With DFT (PBEsol), we obtain for a neutral vacancy on the Si sublattice (V_Si) (site 2 of 3) in Zr2CoPt3Si4 in P-4m2, #115 (40-atom cell, from the pure elements) a formation energy of 2.10 eV.

With DFT (r2SCAN), we obtain for a neutral vacancy on the Zr sublattice (V_Zr) in YZrZn4 in F-43m, #216 (24-atom cell, from the pure elements) a formation energy of 0.73 eV.

With DFT (r2SCAN), we obtain for a neutral H interstitial (H_i) in rubidium monoxide in R-3m, #166 (24-atom cell, Rb-rich) (remark: doubtful: it includes the strain energy of another functional's geometry) a formation energy of -1.18 eV.

Calculations on a neutral Sb interstitial in In5GaP4Sb2 in Cm (36-atom cell, from the pure elements) with DFT (PBEsol) yield a formation energy of 2.11 eV.